First-principles data

DFT-r2SCAN run on ZnInGaO4 [R3m], Ca on Zn's site, ordered model, neutral finished: displacement of Ca from the lattice site = 0.02 Å